Simulation summary

r2SCAN meta-GGA gives CdInSbSe [R3m] an elastic stiffness coefficient c44 of 16.74 GPa, a Poisson's ratio (Voigt–Reuss–Hill average) of 0.315, a polycrystalline P-wave velocity of 3.609 km s⁻¹, a shear sound speed (polycrystalline) of 1.874 km s⁻¹ and a Debye temperature ΘD from the average sound velocity of 196.2 K.
rVV10 predicts that Tl4SSe [C2/m] has an a of 13.72 angstrom, a cell parameter along the b axis of 4.435 angstrom, a length of lattice vector c of 7.685 angstrom, a ρ of 7.960 g/cm³, a mean nearest-neighbor separation of 2.994 angstrom and a conventional unit cell angle β of 124.0 deg.
AM05 predicts that Ba4Zn4SiGePb2 [Imm2] (remark: doubtful: it includes the strain energy of another functional's geometry) has an E_form of -0.37 eV atom⁻¹.
HSE06 hybrid DFT predicts that Ti2Cd [I4/mmm] has a calculated E_gap of 0.00 eV.